ωB97X-D3(BJ) predicts that gaseous BaCl (name: barium monochloride) has a distance between Ba and Cl of 2.644 angstrom. r2SCAN with semicore states predicts that an O atom (bonded to 3 In and 1 Ga at 1.87 to 2.25 Å) in InGaZnO₄ in a low-density amorphous state at 4.75 g/cm³ (no defects, quench #4) (remark: such values missed their lab check; a learned potential made the glass) has a C_Q (e²qQ/h) of ¹⁷O of 2.35 MHz. HSE06+rVV10 on r2SCAN+rVV10 geometries predicts that one Ti atom on a perfect, vacancy-free 1H-WS₂ ML sheet (freestanding) (remark: the same calculation in r2SCAN+rVV10 missed its lab check) has a penetration transition-state energy vs. free atom of 1.07 eV. ωB97M-V//ωB97X-D3(BJ) gives the gas-phase dissociation Ti(vinyl)Cl3⁻ → TiCl3 + C2H3⁻ (remark: not checked against measurements; unsure, as CCSD(T) disagrees) a dissociation energy at 0 K of 4.30 eV. r2SCAN+rVV10 predicts that the short-circuited Ni/o-Hf₀.₅Zr₀.₅O₂/Ni heterostructure (polar Pca2_1 phase, all layers (111)-oriented) (6 cation layers thick, ordered alloy, fcc Ni strained to match the film, abrupt interfaces, single domain, polarization relative to cubic fluorite) (remark: this method missed its lab check; includes any change in the interface's bonding) has a change in electron Schottky barrier height on polarization reversal (P away from minus toward the electrode) of -0.10 eV, an electron barrier change ΔΦn upon switching, scaled to the thick-film limit (polarization away from the electrode minus toward it) of -0.10 eV and a screening length λ_eff of -0.014 angstrom. PBEsol on rescaled r2SCAN geometries predicts that a freestanding (100) thin film (t = 0.71 nm) of cubic cobalt disilicide (CoSi₂) (Fm-3m) (5 atomic layers thick, Si-terminated top and bottom, top side covered with 7.1 ordered F adatoms per nm²) (remark: not checked against measurements) has an E_ads per F atom (vs. ½ F₂, negative = exothermic, ZPE excluded) of -4.13 eV. scalar-relativistic CCSD(T) predicts that a neutral K atom interacting with a neutral Sn atom in vacuum (head-on approach along the lowest potential curve found, at the stated c.m. energy) (remark: not checked against measurements) has a closest-approach distance at 1 eV of 2.329 angstrom, a closest-approach distance at 3 eV of 2.124 angstrom, a closest-approach distance at 10 eV of 1.773 angstrom, a closest-approach distance at 30 eV of 1.457 angstrom, a closest-approach distance at 100 eV of 1.124 angstrom and a closest-approach distance at 300 eV of 0.842 angstrom. r2SCAN+rVV10 predicts that Hf₀.₅Zr₀.₅O₂ in the tetragonal P42/nmc structure with Al replacing 6.25% of the cations, charge-balanced by vacancies on 1.56% of the O sites (unstressed, disorder represented by a single Hf₁₅Zr₁₅Al₂O₆₃ quasirandom cell) has an average effective coordination number of O of 3.1 and a mean bond length of oxygen atoms of 2.105 angstrom. HSE06 hybrid DFT gives P42/nmc tetragonal Hf₀.₅Zr₀.₅O₂:(La,F), La on 6.25% of cation sites, F on 3.12% of anion sites (unstressed, disorder represented by a single Hf₁₅Zr₁₅La₂O₆₂F₂ quasirandom cell) (remark: not checked against measurements; the tetragonal cell is distorted, and is tetragonal only on average) a pseudocubic lattice parameter, shortest axis of 5.116 angstrom, a middle pseudocubic lattice parameter of 5.127 angstrom and a longest edge of the pseudocubic cell of 5.239 angstrom. r2SCAN+rVV10//rev-vdW-DF2 gives the reaction CH3OH* → CH3O* + H* on Ru(10-15) (remark: the same calculation in rev-vdW-DF2 missed its lab check) an ETS − EIS, with the adsorbed reactant as initial state of 0.45 eV and an ETS − E(gas-phase reactant) of -0.74 eV. HSE06-D3(BJ)//r2SCAN+rVV10 with a CCSD(T) cluster correction gives the etch step (*O)3Si(SH) + HF(g) + H2O(g) → (*O)2SiF(SH) + *OH + H2O(g) (HF breaking the Si-O back bond, with H2O as the proton's relay) on α-cristobalite SiO₂(101) surface with 4.9 single silanols/nm² (1.63 nm² slab model) (remark: r2SCAN+rVV10 missed its lab check on barriers) an activation barrier relative to the adsorbed reactants of 1.48 eV, a transition-state energy relative to the separated reactants of 0.29 eV and an energy barrier for the back reaction from the adsorbed product complex of 0.23 eV. RPBE predicts that interstitial boron at the coincidence interface joining Si-terminated CoSi₂(111) and Ta-terminated WC-type TaN(0001) (solute coverage 1 atom per 0.86 nm², 7:12 coincidence cell, 10.9° rotation, TaN strained -2.2% and -2.2%) (remark: the same calculation in r2SCAN missed its lab check; an idealized interface, with no sites tried inside the TaN; the conductor would break within itself first) has a free-surface minus interface segregation energy per solute atom (Rice-Wang, negative = embrittling), with the solute on the CoSi₂ fracture surface of 0.84 eV.